Simulation summary

[HSE] rhombohedral NiPdHf₂Si₂ (R3m): computed band gap = 0.8 eV
[GGA-PBEsol] Hf5ZrRu6 (Cmmm), (010) surface, 6.8 Å film: computed band gap = 0.0 eV
[HSE] rhombohedral AgV₃S₆ (R3̄): computed band gap = 0.0 eV
[GGA-PBEsol] MgFe2 (P63/mmc), (10-10) surface, 8.3 Å film: computed band gap = 0.0 eV
[r²SCAN] Al₂CoFe, thin film exposing the (110) face, thickness ≈ 8 Å, Ir substituted for the outermost Co: computed band gap = 0.0 eV
[HSE] monoclinic AgBO₂ (C2/c), (001)-oriented surface, film 11.4 angstroms in thickness: computed band gap = 3.5 eV
[HISS] Nb5Pd4Au (P4/mmm), (110) surface, 3.9 Å film: computed band gap = 0.0 eV
[HSE] trigonal ZnPd₆La₂ (P3̄m1), (0001)-oriented surface, film 11.7 angstroms in thickness: computed band gap = 0.0 eV